AlInSc$_{4}$N$_{6}$ (Cm) (+3.6% shear strain between [100] and [010]) was studied in PET-OMAD-S (machine-learned potential), where its ΔE vs. the undeformed cell equals 4.796 meV atom⁻¹ and its σ$_{shear}$ equals 3.928 GPa.
Within PBEsol, rock salt scandium nitride (+2% biaxial strain in the (001) plane, other dimensions held) is found to have a ΔE vs. the undeformed cell of 13.78 meV atom⁻¹ and a ⟨σ$_{∥}$⟩ (tension positive) of 9.328 GPa.
Hf$_{5}$S$_{6}$Se$_{2}$Te$_{2}$ (Cm) (-1% uniaxial strain along [100]) was studied in PBE+D3(BJ), where its ΔE vs. the undeformed cell equals 0.162 meV atom⁻¹ and its σ$_{uniaxial}$ (tensile > 0) equals -0.221 GPa.
Within PBE, PbSnSTe (C2/m) (+1% uniaxial strain along [010]) is found to have a ΔE vs. the undeformed cell of 0.490 meV atom⁻¹ and a σ$_{uniaxial}$ (tensile > 0) of 0.529 GPa.